- FeLa<sub>2</sub>LiO<sub>6</sub> [R-3], substitutional Lu impurity at the La site (Lu<sub>La</sub>), x_Lu = 25%: r2SCAN (remark: not the ground state) net magnetic moment of the simulation cell (spin only) 6 μ_B, maximum site-projected spin moment 2.465 μ_B
- ilmenite-type VCuO<sub>3</sub> [R-3], substitutional Ta impurity at the Cu site (Ta<sub>Cu</sub>), substitution level 1/8: TASK net magnetic moment of the simulation cell (spin only) 4 μ_B, maximum site-projected spin moment 1.163 μ_B
- Co<sub>12</sub>Y<sub>2</sub>P<sub>7</sub> [P-6], substitutional Ta impurity at the Y site (Ta<sub>Y</sub>) (15-fold site), substitution level 1/4: r²SCAN+rVV10 (remark: doubtful: the cells may differ in a second way, such as a distortion that only some of them made, so their differences needn't come from the stated change) net magnetic moment of the simulation cell (spin only) 16.05 μ_B
- Sc<sub>2</sub>MgGeO<sub>6</sub> [R3], neutral Mg on the Sc site (Mg<sub>Sc</sub>) (site 1 of 2), 40 atoms/cell: PBEsol net magnetic moment of the simulation cell (spin only) 1 μ_B, maximum site-projected spin moment 0.101 μ_B
- Sc<sub>2</sub>Y<sub>2</sub>La<sub>2</sub>O<sub>9</sub> [Cm], substitutional Ti impurity at the Y site (Ti<sub>Y</sub>) (5-fold site), substitution level 1/4: LDA+U net magnetic moment of the simulation cell (spin only) 1 μ_B, maximum site-projected spin moment 0.124 μ_B
- La2W3O12 [C2/c], Pb substituting for W (4-fold site), 1 in 6: WC net magnetic moment of the simulation cell (spin only) 2 μ_B, maximum site-projected spin moment 0.525 μ_B
- wurtzite-stannite Cu<sub>2</sub>MgSiS<sub>4</sub>, substitutional Mo impurity at the Mg site (Mo<sub>Mg</sub>), substitution level 1/4: GAM net magnetic moment of the simulation cell (spin only) 1.999 μ_B, maximum site-projected spin moment 1.579 μ_B
- SnNa<sub>2</sub>Br<sub>4</sub> [Cmmm], substitutional Tl impurity at the Sn site (Tl<sub>Sn</sub>), substitution level 1/4: r2SCAN net magnetic moment of the simulation cell (spin only) 1 μ_B, maximum site-projected spin moment 0.268 μ_B
- InAl7N8 [Cm], neutral Al vacancy (site 3 of 5), 32-atom cell: PBEsol net magnetic moment of the simulation cell (spin only) 1.008 μ_B, maximum site-projected spin moment 0.470 μ_B
- YbCsS<sub>2</sub> [R-3m], substitutional As impurity at the S site (As<sub>S</sub>), substitution level 1/14: EV93 (remark: 4f levels left out; 4f moments left out) net magnetic moment of the simulation cell (spin only) 0.995 μ_B, maximum site-projected spin moment 0.319 μ_B
- 3R-CuYO<sub>2</sub>, substitutional Cd impurity at the Cu site (Cd<sub>Cu</sub>), substitution level 1/7: r²SCAN+rVV10 net magnetic moment of the simulation cell (spin only) 0.982 μ_B, maximum site-projected spin moment 0.119 μ_B
- Au<sub>2</sub>K<sub>3</sub>RbSb<sub>2</sub> [Pm], neutral Rb monovacancy (V<sub>Rb</sub>), 32 atoms/cell: PBEsol+D3(BJ) (remark: doubtful) net magnetic moment of the simulation cell (spin only) 0.175 μ_B, maximum site-projected spin moment 0.029 μ_B
- Sc<sub>3</sub>Mg<sub>5</sub> [Cmmm], substitutional Mn impurity at the Sc site (Mn<sub>Sc</sub>) (14-fold site), substitution level 1/12: r2SCAN (remark: doubtful) net magnetic moment of the simulation cell (spin only) 2.571 μ_B
- rhombohedral AlBiO<sub>3</sub> [R3c], substitutional Ni impurity at the Bi site (Ni<sub>Bi</sub>), substitution level 1/8: PBEsol net magnetic moment of the simulation cell (spin only) 2.936 μ_B, maximum site-projected spin moment 1.660 μ_B
- Mn2CoAl [F-43m], Au substituting for Al, 12.5% Au: PBEsol (remark: doubtful: the moment doesn't fit the electron count, so bands are partly filled on this k-mesh) net magnetic moment of the simulation cell (spin only) 14.22 μ_B, maximum site-projected spin moment 2.545 μ_B
- VTaO<sub>5</sub> [Pnma], substitutional Al impurity at the vanadium site (Al<sub>V</sub>), substitution level 1/4: PBEsol (remark: doubtful: the cell isn't fully relaxed) net magnetic moment of the simulation cell (spin only) 1.5 μ_B, maximum site-projected spin moment 0.230 μ_B
- VNiNa<sub>2</sub>F<sub>7</sub> [Imma], neutral vanadium on the Ni site, 44 atoms/cell: HSE06 (remark: not the ground state; doubtful: two programs disagree under PBEsol) net magnetic moment of the simulation cell (spin only) 17 μ_B
- antiferrodistortive TiSrO<sub>3</sub>, substitutional Ru impurity at the Sr site (Ru<sub>Sr</sub>), substitution level 1/8: r2SCAN net magnetic moment of the simulation cell (spin only) 4 μ_B, maximum site-projected spin moment 3.029 μ_B
- MnN<sub>4</sub>H<sub>8</sub>Cl<sub>2</sub> [C2/m], substitutional C impurity at the N site (C<sub>N</sub>), substitution level 1/12: LDA+U net magnetic moment of the simulation cell (spin only) 14 μ_B, maximum site-projected spin moment 4.590 μ_B
- BaSrSe2O8 [#148], nitrogen replacing oxygen (4-fold site), 3.12% N-doped: r²SCAN+D3(BJ)-ATM net magnetic moment of the simulation cell (spin only) 1 μ_B, maximum site-projected spin moment 0.624 μ_B
- In<sub>5</sub>AgTe<sub>8</sub> [P-42m], substitutional As impurity at the Te site (As<sub>Te</sub>) (next to 3 In), substitution level 1/16: r2SCAN (remark: doubtful) net magnetic moment of the simulation cell (spin only) 0.333 μ_B, maximum site-projected spin moment 0.092 μ_B
- Na<sub>2</sub>Te<sub>3</sub>Mo<sub>3</sub>O<sub>16</sub> [C2], neutral interstitial Li (Li<sub>i</sub>), 24 atoms/cell: r²SCAN-L net magnetic moment of the simulation cell (spin only) 1 μ_B, maximum site-projected spin moment 0.502 μ_B
- Y3ScO6 [R-3], P substituting for O (site 2 of 2), 1 in 24: r2SCAN net magnetic moment of the simulation cell (spin only) 1 μ_B, maximum site-projected spin moment 0.518 μ_B
- Ta<sub>2</sub>ZnN<sub>4</sub> [I4<sub>1</sub>/amd], substitutional Li impurity at the Zn site (Li<sub>Zn</sub>), substitution level 1/4: PBEsol+U (remark: doubtful) net magnetic moment of the simulation cell (spin only) 0.321 μ_B, maximum site-projected spin moment 0.022 μ_B